First-principles data

Q: What does r2SCAN+U give for NH4FeMo2O8 (space group Pnma, No. 62)?
A: The volumetric mass density is 3.56 g/cm³ and the formation energy ΔEcp relative to the most competing phases is 44 meV atom⁻¹.

Q: What does PET-MAD, harmonic, on a structure that the potential relaxed and DFT didn't give for La3ScGe3 (space group R3c, No. 161)?
A: The lowest Γ-point optical phonon frequency from a machine-learned potential (negative if imaginary) is 54 1/cm, the highest Γ-point phonon frequency without LO-TO splitting (machine-learning potential) is 184 1/cm, the lowest phonon frequency at cell-doubling wavevectors from a machine-learning potential (negative if imaginary) is 38 1/cm, the MLIP minimum phonon frequency ω_min (negative if imaginary, otherwise 0) is 0 1/cm, the phonon ω_max (MLIP) is 192 1/cm and the average vibrational frequency calculated with a machine-learned force field is 116 1/cm.

Q: What does DFT-r2SCAN give for the (10-10) surface of Cs4(CN)I3 (space group R3m)?
A: The γ_surf is 0.1 J/m^2.

Task: estimate the r2SCAN+U+rVV10 result for FeWBr3Cl3 (space group Cc).
Answer: volumetric mass density 4.56 g/cm³ and formation energy ΔEcp relative to the most competing phases -1 meV atom⁻¹